GGA-PBEsol gives V3B4 (Immm) a DOS within ~0.2 eV of EF of 0.404 states/eV per atom. PBE+D3 predicts that SnZnO2 (P4mm) (remark: doubtful) has a harmonic mean of the directional hole effective masses of 0.985 m₀.